- HgAg5Cl12 (space group No. 2): r²SCAN+rVV10 shifted to the HSE06 gap static index of refraction (electronic only) 2.41, ion-clamped dielectric constant 5.79, refractive index at a wavelength of 589 nm 2.09, long-wavelength Δn 0.852, optical anisotropy Δn (589 nm) 0.913, direct-transition absorption onset at α = 1 × 10⁴ cm⁻¹ 1.46 eV
- AgRuSb6 (space group No. 12): r²SCAN+rVV10 density of states at the Fermi level with spin-orbit coupling 0.43 per eV per atom